1. orthorhombic Sb2Se3, Pd at the Sb position, Wyckoff position 4c, coordinated by 5 Se at an average distance of 2.84 Å: DD-RSH-CAM (remark: less sure for a partly filled d or f shell) transition level ε(1+/0) measured from the VBM 0.13 eV, donor ionization energy (1+/0) 1.24 eV, acceptor ionization energy (0/1−) 0.50 eV, transition level ε(0/1−) measured down from the CBM 0.88 eV
2. cubic Sc2O3 (Ia-3), Se on O's site: r²SCAN with HSE06 band edges (remark: an unsure finite-size correction; the host's gap may be too narrow) transition level ε(6+/4+) measured from the VBM 0.60 eV, transition level ε(6+/4+) measured down from the CBM 5.09 eV, transition level ε(4+/2+) measured from the VBM 1.55 eV, transition level ε(4+/2+) measured down from the CBM 4.15 eV